First-principles data

r2SCAN run on a-InGaZnO₄ model prepared by cooling at 3 K/ps, In atom (bonded to 5 O; to 6 O without the defect; 2.24 Å from the defect) at an O vacancy (charge +2; the missing O was bonded to 1 In, 2 Ga and 1 Zn; nearest metals In at 2.2 Å, Zn at 2.4 Å, Ga at 2.5 Å, Ga at 2.8 Å and In at 3.1 Å) (remark: such values missed their lab check, which had only other elements; a learned potential made the glass) finished: quadrupole coupling C_Q of ¹¹⁵In = -195 MHz, field-gradient asymmetry η = 0.12
rev-vdW-DF2 run on AlH2(EtCp) adsorbed on Al/Ir-terminated IrAl(110) (remark: this method missed its lab check on binding energies; a bond is so stretched that an adsorbate may be little more than its pieces; a pose with a barely broken bond is lower; some starts fell apart, so it may be short-lived) finished: harmonic free energy of adsorption at 10 Pa (200 °C) = -1.97 eV, harmonic free energy of adsorption at 10 Pa (300 °C) = -1.68 eV, harmonic free energy of adsorption at 10 Pa (400 °C) = -1.40 eV
r²SCAN-D4//ωB97X-D3(BJ) run on gas-phase dissociative ionization e⁻ + GeMe2Br → GeMe2⁺ + Br + 2 e⁻ (remark: not checked against measurements) finished: thermochemical threshold energy at 0 K = 10.54 eV
LAK on r²SCAN geometries run on amorphous In-Ga-Zn-O (In:Ga:Zn = 1:3:2), Zn atom (neighbours O at 1.91, 1.94, 1.97 and 2.07 Å; nearest metal Zn at 2.81 Å; 4.31 Å from the defect) at an O vacancy (charge +1; the missing O was bonded to 2 Ga and 1 Zn; nearest metals Ga at 1.7 Å, Zn at 2.9 Å, Ga at 3.0 Å, Ga at 3.1 Å and Ga at 3.3 Å) (remark: not checked against measurements; a learned potential made the glass; the isotropic part lacks core polarization; this form is never the stable one in HSE06) finished: isotropic ⁶⁷Zn hyperfine coupling = 10.2 MHz, principal ⁶⁷Zn hyperfine value (smallest in size) = 9.4 MHz, principal ⁶⁷Zn hyperfine value (middle in size) = 9.8 MHz, principal ⁶⁷Zn hyperfine value (largest in size) = 11.3 MHz
HSE06 on r²SCAN geometries run on amorphous In-Ga-Zn-O (In:Ga:Zn = 5:1:6), H atom (neighbours Ga at 1.58 Å (which has 3 O); nearest O at 2.71 and 2.82 Å) at an O vacancy holding two H (charge +1; as one H on metal and a hydroxyl; the missing O was bonded to 2 In and 1 Ga; nearest metals Ga at 1.9 Å, In at 2.4 Å, In at 2.5 Å, Zn at 3.2 Å and Zn at 3.7 Å) (remark: a learned potential made the glass; this form is never the stable one in HSE06) finished: net s spin on the atom (in its PAW sphere) = 0.008 electrons
r2SCAN run on β-gallium(III) oxide, pair made of interstitial O and substitutional Ti on the Ga site (Oᵢ–Ti_Ga), charge +1, at a 6-fold site of Ga and a 3-fold site of O, C1 symmetry, local vibrational mode: the only one, mainly a stretch of O-O (remark: its lab check passed, but had no case like this) finished: isotope shift of the harmonic wavenumber (¹⁸O in place of ¹⁶O at the defect's O) = -17.9 cm-1, isotope shift of the harmonic wavenumber (¹⁸O in place of ¹⁶O at an O 1.49 Å from the defect's O) = -25.5 cm-1
PBEsol run on nickel disilicide (Fm3̄m), randomly distributed Si_Ni substitutional defects, 12.1 defects per 100 lattice sites, i.e. 36% of the Ni sublattice (remark: the lattice partly rebuilt itself on relaxing; a cell changed shape, which a film might not allow) finished: density = 3.96 g/cm³, volume change from the perfect crystal with as many sites (uncertain by 0.5 points or more) = 11.2 %
transition-state theory on r²SCAN+rVV10 run on amorphous SiO₂ surface bearing 4.1 OH groups per nm², reaction O-H* + Ru(EtCp)2 → O-Ru(EtCp)* + EtCpH (Ru(EtCp)2 = bis(ethylcyclopentadienyl)ruthenium) at a full inhibitor layer of methanesulfonic acid (bound by MeSO3H + OH* → CH3SO3* + H2O; 3.4 per nm²), less one molecule per cell,, 1.45 nm² periodic slab, gas held at 10 Pa (remark: not checked against measurements; from a constrained structure, not a true saddle; one patch of a glass that a learned potential made; the slab has a lower form; with estimated vibrations) finished: Arrhenius activation energy of the reaction from the adsorbed state (250 °C) = 2.92 eV, log10 of the prefactor of the reaction from the adsorbed state in s⁻¹ (250 °C) = 11.1, log10 of the rate constant of the reaction from the adsorbed state in s⁻¹ (250 °C) = -17.0, log10 of the reverse rate constant in s⁻¹ (250 °C) = 3.9, log10 of the reaction probability per collision (250 °C) = -28.0
HSE06-D3//r²SCAN+rVV10 run on 1,2,4-triazole adsorbed on diamond(100)-(2×1), with one H on each dimer atom, coverage 0.99 per nm², intact (remark: not checked against measurements) finished: adsorption energy (negative if bound) = -0.33 eV
rev-vdW-DF2 run on AbA BcB-stacked MoS₂ bilayer at 0° twist, sites labeled bottom to top, uppercase for anions and lowercase for cations (remark: not checked against measurements) finished: electrostatic potential step (vacuum above minus below) = -62.6 mV, interlayer shear mode of rigid layers = 22.6 cm-1, interlayer breathing mode of rigid layers = 37.1 cm-1, splitting of the top two valence bands at K = 68 meV, mean electrostatic potential at the upper layer's atoms minus the lower's = -60.9 mV
ωB97M-V//ωB97X-D3(BJ) run on gas-phase ion-pair formation e⁻ + Ta(NtBu)(NEtMe)3 → Ta(NtBu)(NEtMe)2⁻ + NEtMe⁺ (rearranged) + e⁻ (remark: not checked against measurements) finished: thermochemical threshold energy at 0 K = 8.65 eV
PBEsol run on SrTiO₃ perovskite, (001) film at 0% biaxial strain, space group Cc, pseudocubic axes a ≤ b, single domain at 0 K and fixed strain (remark: the same calculation in r2SCAN+rVV10 missed its lab check; functionals disagree on how polar it is; seems to include a switch that may be irreversible; the cell is polar, so this may be a frozen ferroelectric's response; its symmetry isn't settled; r2SCAN+rVV10 missed a lab check of how strain shifts anatase's soft mode; omits the quantum motion that keeps real SrTiO3 non-polar) finished: polarization induced by 1 MV/cm (normal to the film, in the softer sense) = 34.81 μC/cm², energy density stored at 1 MV/cm (normal to the film, in the softer sense) = 4.25 J/cm³
ωB97M-V//ωB97X-D3(BJ) run on gas-phase dissociation ZrCp(OH)3⁻ → ZrCp(OH)2 + OH⁻ (remark: not checked against measurements; the ion is at best metastable) finished: dissociation energy at 0 K = 2.86 eV
HSE06 ΔSCF on r²SCAN geometries run on amorphous In-Ga-Zn-O (In:Ga:Zn = 2:1:1), quenched structure 5, no defects (remark: such values missed their lab check; a learned potential made the glass) finished: change in the mean binding-energy difference O 1s less In 3d (relative to crystalline In2O3) = 0.04 eV, change in the mean binding-energy difference O 1s less Ga 2p (relative to crystalline β-Ga2O3) = -0.25 eV, change in the mean binding-energy difference O 1s less Zn 2p (relative to crystalline ZnO) = -0.21 eV
rev-vdW-DF2 run on reaction Ru(EtCp)(dmpd)* → Ru(cyclo[C(CHCH3)CHCHCHCH])(dmpd)* + H* on Ru(0001), dmpd: 2,4-dimethylpentadienyl finished: C-H distance in the transition state (breaking bond) = 1.43 Å, magnitude of the transition state's imaginary frequency (rigid slab) = 811 cm-1, net Bader charge on the adsorbate in the transition state = -0.07 e, zero-point correction to the forward barrier = -0.12 eV
r²SCAN on r²SCAN+rVV10 geometries run on AlN(0001), with NH2 on three in four of the top Al atoms and NH3 on the rest, Cl atom (bonded to Al of the surface; accepting 4 H bonds from N) of reacted SiCl4 (split into Cl3H2NSi (with NH2 from the slab, with no bond to the surface) and Cl (on Al)), coverage 1.00 per nm² (remark: the slab has an unscreened polarization field; other products may be lower) finished: Bader charge of Cl (ground state) = -0.81 e, Bader charge of Cl (with the core hole, counting its charge) = -0.04 e, adsorbate's gain of Bader electrons with the core hole (which overstates the charge transfer) = 0.18
harmonic transition-state theory on optB88-vdW//rev-vdW-DF2 run on MoCl₄* → MoCl₃* + Cl* on Mo(110) precovered with 10.7 H/nm², surface cell area 1.12 nm² (remark: the same calculation in rev-vdW-DF2 missed its lab check on clean surfaces' barriers; may be too fast, as any rise to the separated fragments isn't counted) finished: log10 of the reaction probability per collision from the gas (300 °C, if the layer doesn't block it) = 0.0
PBEsol run on polar orthorhombic (Pca21) Hf0.5Zr0.5O2 with Gd on 6.25% of the cation sites and F on 3.12% of the anion sites, stress-free, one quasi-random Hf15Zr15Gd2O62F2 cell, uniform polarization reversal through the tetragonal structure (remark: the same calculation in r2SCAN+rVV10 missed its lab check; real films switch at far lower fields) finished: intrinsic coercive field from the path's steepest slope (forward) = 12.0 MV/cm, intrinsic coercive field from the path's steepest slope (backward) = 11.4 MV/cm
r2SCAN run on Si(100)-(2×1):F with one F per dimer Si atom, one impact of a neutral 25 eV Ar atom, incident along the normal, on a line that passes 1.31 Å from Si 2.5 Å below the top and 0.63 Å from Si 3.9 Å below the top, slab at 0 K, at the moment of the greatest force on the projectile (remark: not checked against measurements; one trajectory, not a mean) finished: potential energy (relative to the slab at rest and the projectile far away) = 10.13 eV
r2SCAN run on Pca21-phase Hf₀.₅Zr₀.₅O₂ doped with 6.25% Al and 6.25% Sc (cation-site basis) and containing 3.12% compensating O vacancies (O-site basis), σ = 0, single SQS configuration, Hf₁₄Zr₁₄Al₂Sc₂O₆₂ (remark: not checked against measurements; a more distorted form of the stress-free polar phase is lower) finished: mean optical permittivity = 4.74
ωB97M-V/SMD//B3LYP-D4 run on the first intermediate in the aqueous cleavage of the Si-O bond of SiF3-OSO2OH (a cluster model of SiO2 in sulfuric acid) by water (helped by H3PO4), 3 further explicit waters, etchant at 1 mol/L, associative path; at this point: adduct finished: Si-O Wiberg bond order (bond to the leaving group) = 0.65, intrinsic atomic orbital charge on the central Si = 2.05 e, intrinsic atomic orbital charge on the leaving O = -0.96 e
scalar-relativistic r²SCAN run on iron–lutetium neutral-atom pair in isolation, lowest-lying state found, unrestricted orbitals finished: net number of unpaired spins (1.3 Å apart) = 1, net number of unpaired spins (1.4 Å apart) = 1, net number of unpaired spins (1.5 Å apart) = 1, net number of unpaired spins (1.6 Å apart) = 1
r²SCAN+rVV10//rev-vdW-DF2 run on reaction Rh(acac)(CO)2(g) + 3/2 N2H4(g) → Rh(s) + 3 HCN(g) + 4 CO(g) + 5 H2(g), acac: acetylacetonate (remark: this method missed its lab check, putting depositions too far uphill) finished: electronic reaction energy = 8.99 eV, reaction free energy with each gas at 1 bar (200 °C) = 1.11 eV, reaction free energy with each gas at 1 bar (300 °C) = -0.22 eV, reaction free energy with each gas at 1 bar (400 °C) = -1.55 eV
LDA on r²SCAN+rVV10 geometries run on 180° wall between polar domains on the (213̄0) plane of wurtzite CuBr, IDB* inversion domain boundary, kinks every 2½ unit cells, wall step by motion of these kinks (remark: not checked against measurements; the cell's two walls may interact) finished: wall energy = 18.2 mJ/m², barrier for the whole wall to move one step = 56.6 mJ/m²
PBE0-D3(BJ)//ωB97X-D3(BJ) run on TiH₃ + SH dissociation channel of the isolated TiH₃(SH) molecule (remark: not checked against measurements) finished: bond dissociation energy at 0 K = 3.20 eV
PBEsol on HSE06 geometries run on 4H-silicon carbide, pair made of a Si monovacancy and substitutional P on the Si site (V_Si–P_Si), 4H host, one h and one k site of the Si sublattice, 0 charge state, spin-3/2, near-Cs symmetry (remark: such values missed their lab check; not corrected for spin contamination; values under 150 MHz may be the supercell's) finished: zero-field splitting D (spin-spin part only) = 342 MHz, size of the zero-field splitting E (spin-spin part only) = 1 MHz
HISS run on m-hafnia, substitutional Na on the Hf site (Na_Hf), spin state with total moment 1 μB for defect charge 0 and 0 μB for defect charge -1, metastable form of the defect at charge 0 (remark: the host also self-traps holes; such values missed their lab check) finished: vertical emission energy if radiative (hole capture at charge -1) = 0.10 eV, vertical photoionization energy (hole release from charge 0) = 3.25 eV
PBE0-D3(BJ)//ωB97X-D3(BJ) run on gas-phase reaction HfCpCl3 + SiH3NHSiH3 → Hf(N(SiH3)2)CpCl2 + HCl, second reactant: a molecular model of an imide bridge; surface modeled: silicon nitride (remark: not checked against measurements; the saddle lies below the separated products) finished: activation enthalpy at 298 K (from separated reactants, singlet path) = 61.2 kJ/mol
HSE06 run on an N vacancy near the interface of Si4O5N2 on Si(001), 3.7 Å into the amorphous Si4O5N2 from interface 2, at a site bonded to 3 Si (remark: one site in one model; one charge is only metastable; the defect moves or rebonds away from this site; this method missed its lab check; includes rebonding) finished: mass-weighted displacement ΔQ between the charge states (+1/0) = 10.7 amu^½ Å
r²SCAN ΔSCF run on TiN(001)/m-HfO₂(010)/TiN(001) stack, O atom (bonded to 4 Hf at 2.13 to 2.46 Å and 1 Ti at 2.30 Å; 2.2 Å into the monoclinic HfO2(010) from the electrode's outer plane) in a stack (remark: atoms' shifts narrowly missed their lab check; one small model of the interface; the stack has a lower, rebuilt form; the oxide's binding energies are probably too high) finished: core-level O 1s binding energy (from the Fermi level, calibrated to one measured line) = 531.92 eV
r²SCAN+rVV10 on rescaled rev-vdW-DF2 geometries run on substitutional W atom in the top layer of Ti(0001) (remark: the same calculation in rev-vdW-DF2 missed its lab check on pure metals; magnetic, but relaxed without spin) finished: substitution energy (W taken from solid W, Ti returned to solid Ti) = 0.60 eV
r²SCAN+rVV10 run on bare MgO (100) substrate, O atom (in C2H3O2; bonded to C, and to Mg of the surface; accepting an H bond from O; one of 2 alike) of reacted acetic acid (split into C2H3O2 (on Mg) and H (on O)), surface coverage 0.71 nm⁻² (remark: other products may be lower) finished: bond length O-C = 1.26 Å, bond length O-Mg (to the surface) = 2.07 Å, hydrogen-bond length from H to its acceptor (accepted from O) = 2.24 Å, height above the adsorbate-free surface's top heavy atom = 2.2 Å